- bare, distorted (100) surface of cubic TaN, surface Ta atom (bonded to 5 N, and to Cl of the adsorbate; 0.6 Å below the adsorbate-free surface's top heavy atom; one of 2 alike) beside reacted SiH2Cl2 (split into ClH2Si (on Ta) and Cl (on Ta)), surface coverage 0.65 nm⁻²: PBEsol ΔSCF on r2SCAN+rVV10 geometries (remark: its lab check passed, but had no case like this; the thin slab distorts; the surface is metastable, as it has a lower form; the slab is probably too thin, so it may be 0.4 eV off; other products may be lower) ΔBE(Ta 4f7/2) vs. the substrate peak -0.11 eV